With r2SCAN+rVV10, we obtain for an unsupported w-GaN(0001) film (P6_3mc, 6 cation layers) (2×2 cell, with 1 × (F⁻ added on the positive face and H⁺ added on the negative face) per 35 Å² cell) (remark: not checked against measurements; the relaxation didn't fully converge; without spin, though a triplet is lower in r2SCAN+rVV10; it may have no barrier to the lower form; only metastable) an average M–N_3c bond length on the negative polar face of 1.87 Å, a mean Bader charge on N atoms coordinated to 3 cations on the negatively poled surface of -1.45 e, an average M–(μ_3-NH) bond length at the P− surface of 1.95 Å and a mean q_Bader of NH bound to 3 cations (P− surface) of -1.06 e.